Computed values

Calculations on a sheet of RbNbCl6 with PBEsol yield a hole mass (harmonic mean over directions) of 1.209 m_e.

Calculations on ordered GeS₀.₂₅Se₀.₂₅Te₀.₅ (Pm) with r2SCAN+rVV10 yield a hole mass (harmonic mean over directions) of 0.511 m_e.

With PBE, we obtain for SrI₂ (Fm-3m) (-1.5% biaxial strain parallel to (001)) a hole mass (harmonic mean over directions) of 0.601 m_e, an energy relative to the unstrained cell of 4.379 meV/atom and a mean in-plane stress, positive in tension of -0.859 GPa.

Calculations on ordered Cd₀.₇₅Zn₀.₂₅Te (Cm) (biaxially strained by +3% in the (001) plane, cell otherwise fixed) with PBEsol yield a hole mass (harmonic mean over directions) of 0.163 m_e, an energy relative to the unstrained cell of 15.26 meV/atom and a mean in-plane stress, positive in tension of 2.504 GPa.

Calculations on a 2D sheet of ordered MoSe₀.₅S₁.₅ with PBE (remark: doubtful) yield a hole mass (harmonic mean over directions) of 0.592 m_e.

Calculations on B4N3As (P-6m2) with LDA yield a hole mass (harmonic mean over directions) of 0.075 m_e.

Calculations on Li₂PdSe₂ (Immm) with PBE (remark: doubtful) yield a hole mass (harmonic mean over directions) of 1.200 m_e.

Calculations on GeSi7C8 (P3m1) (+2% uniaxial strain along [0001], other dimensions held) with r2SCAN+rVV10 yield a hole mass (harmonic mean over directions) of 0.573 m_e, an energy relative to the unstrained cell of 7.103 meV/atom and a uniaxial stress, positive in tension of 10.79 GPa.

Calculations on monoclinic HfO₂ (P2₁/c) (biaxially strained by +2.4% in the (001) plane, cell otherwise fixed) with r²SCAN yield a hole mass (harmonic mean over directions) of 2.322 m_e and a mean in-plane stress, positive in tension of 12.45 GPa.

Calculations on GeSi₂O₆ (C2) (+1% biaxial strain parallel to (100)) with r²SCAN (remark: doubtful) yield a hole mass (harmonic mean over directions) of 3.663 m_e.

Calculations on 2H-GaAs (under 2 GPa) with r²SCAN yield a hole mass (harmonic mean over directions) of 0.159 m_e. Measurements on GaAs (phase not stated) at ambient pressure find a hole mass of 0.082 m_e (4 K).

Calculations on ordered Sn₀.₂₅Ge₀.₇₅Te (Cm) (-1.5% biaxial strain parallel to (001)) with AM05 (remark: doubtful: the gap is so narrow that the bands may be inverted) yield a hole mass (harmonic mean over directions) of 0.127 m_e.